Computed values

| formula | case | theory | length of the defect's F-Be bond [Å] |
|---|---|---|---|
| GaN | beryllium–fluorine defect pair (Be$_{\mathrm{Ga}}$–F$_{\mathrm{N}}$), q = -1, point group C1, approximately Cs | HSE06 at r²SCAN's lattice | 1.624 |